Simulation summary

According to PBEsol, boron atom occupying an interstitial hole at the (110) twin grain boundary in MnP-type NiSi (one solute atom per 0.68 nm²) (remark: not checked against measurements) has a segregation energy of the most favorable segregation site, with respect to an interstitial site in bulk NiSi (negative for binding) of -0.37 eV.